Calculated properties

Formula; Space group; Functional; Density of states within about 0.2 eV of the Fermi energy [states/eV per atom]; Fermi-surface average of vF [10⁵ m/s]; Spin polarization near EF [%]; Largest atomic spin magnetic moment [μB]
monoclinic AuNi; C2/m; vdW-DF-C09; 1.224; 2.230; -58.19; 0.355